DFT results

formula	space group	system	functional	remark	result
Al3Ga2Sb4As(11-20)	R3m	slab thickness = 4.3 Å	DFT (PBE)	-	nearest-neighbor distance averaged over all atoms 2.579 angstrom; geometric slab thickness excluding atomic radii 2.878 angstrom; closest atom–atom distance 2.422 angstrom
TiHfSi2	P21/m	-	DFT (PBE)	-	E_f -0.77 eV atom⁻¹
scandium orthotantalate	Cmc21	-	MACE-MPA-0 (machine-learned potential)	-	volume 13.0 Å³ per atom
SnGe3O8	P2	-	MS2	doubtful: it includes the strain energy of another functional's geometry	E_f -1.81 eV atom⁻¹